Calculated properties

Crystal  Space group  System  Method  Share of antisites at 1000 K by a learned potential's cluster expansion [%]  Ordering energy by a learned potential's cluster expansion [meV per atom]
Y3P2Se  Immm  pair: P Se  PET-MAD, in a cluster expansion on structures that the potential relaxed and DFT didn't  66.7  5
MgIr2Al  Fm-3m  pair: Al Mg  PET-MAD, in a cluster expansion on structures that the potential relaxed and DFT didn't  50  1